First-principles data

formula; space group; functional; remark; energy of mixing from ZrTiO4 and HfTiO4 in the I-4m2 structure [meV/atom]
orthorhombic Ti2ZrHfO8; C222, orthorhombic; LDA; doubtful: the cell and its end members may not have kept one structure; 0.699